[r2SCAN+rVV10] CoAuCuSn3 [P-3m1]: electronic density of states near the Fermi level (within about 0.4 eV) = 0.468 states/eV per atom
[DFT-HSE06] IrNbTa2 [P4_2/mmc], neutral point defect V(Nb), 32-atom cell: electronic density of states near the Fermi level (within about 0.4 eV) = 0.462 states/eV per atom
[WC] AlNiGd [P-62m]: electronic density of states near the Fermi level (within about 0.4 eV) = 0.741 states/eV per atom, spin polarization near E_F = -1.38 %, largest on-site spin moment = 6.976 μ_B
[DFT-r2SCAN] pyrochlore Mo2Y2O7: electronic density of states near the Fermi level (within about 0.4 eV) = 0.222 states/eV per atom, spin polarization near E_F = 99.97 %, largest on-site spin moment = 1.324 μ_B